Simulation summary

According to PBEsol, ScInGa<sub>2</sub>O<sub>6</sub> (No. 164) has an electron effective mass m* of 0.29 m0.
At the PBEsol level, ordered Sc<sub>0.6</sub>In<sub>0.4</sub>N (No. 166) shows an electron effective mass m* of 0.37 m0.
At the optB88-vdW level, hexagonal GST (No. 164) (ε_[11-20] = +1%, uniaxial) shows an electron effective mass m* of 0.11 m0.
According to r²SCAN+D3(BJ), ordered Sn<sub>0.25</sub>Ge<sub>0.25</sub>Si<sub>0.5</sub>O<sub>2</sub> (No. 143) (external pressure of 6 GPa) has an electron effective mass m* of 0.55 m0.
According to PBEsol, ZrSi<sub>3</sub>C<sub>4</sub> (No. 156) has an electron effective mass m* of 1.26 m0.
According to PBEsol, ZrSnSi<sub>2</sub>O<sub>8</sub> (No. 6) has an electron effective mass m* of 0.71 m0.
According to PBEsol, trigonal cesium antimony chloride (No. 150) (external pressure of 6 GPa) has an electron effective mass m* of 0.37 m0.
According to r2SCAN, defect chalcopyrite zinc indium telluride (external pressure of 6 GPa) has an electron effective mass m* of 0.35 m0.